{"formula": "K4AgAu3Zr2S8", "sg": "C2", "xc": "DFT-r2SCAN", "remark": "doubtful: it includes the strain energy of another functional's geometry", "mixing enthalpy with respect to C222 K2Ag2ZrS4 and C222 K2Au2ZrS4 [meV/atom]": 0.132}